First-principles data

Kwant, on bands from HSE06 with spin-orbit coupling gives Mg2SnSiN4 [I-4] (remark: or less, for an indirect gap, without phonons) a peak forward tunneling current density of -6 log₁₀ of A/cm².
Kwant, on bands from HSE06 with spin-orbit coupling gives RbCu5Se3 [Pmma] a peak forward tunneling current density of 2.03 log₁₀ of A/cm², a zero-bias tunneling resistance of -4 log₁₀ of Ω cm² and a tunnel current density J_tun at a reverse voltage of 0.3 V of 4.8 log₁₀ of A/cm².
Kwant, on bands from HSE06 with spin-orbit coupling gives RbZn4P3 [P4/mmm] a peak forward tunneling current density of -1.7 log₁₀ of A/cm², a zero-bias tunneling resistance of -0.5 log₁₀ of Ω cm² and a tunnel current density J_tun at a reverse voltage of 0.3 V of 2.27 log₁₀ of A/cm².
Kwant, on bands from HSE06 with spin-orbit coupling gives wurtzite-derived Mg2SbN3 [Cmc21] a peak forward tunneling current density of -0.69 log₁₀ of A/cm², a zero-bias tunneling resistance of -1 log₁₀ of Ω cm² and a tunnel current density J_tun at a reverse voltage of 0.3 V of 1.5 log₁₀ of A/cm².
Kwant, on bands from HSE06 with spin-orbit coupling gives defect chalcopyrite zinc gallium selenide [I-4] a peak forward tunneling current density of 1 log₁₀ of A/cm², a zero-bias tunneling resistance of -2.53 log₁₀ of Ω cm² and a tunnel current density J_tun at a reverse voltage of 0.3 V of 2.7 log₁₀ of A/cm².
Kwant, on bands from HSE06 with spin-orbit coupling gives cubic indium germanate (remark: or less) a peak forward tunneling current density of -6 log₁₀ of A/cm² and a tunnel current density J_tun at a reverse voltage of 0.3 V of -6 log₁₀ of A/cm².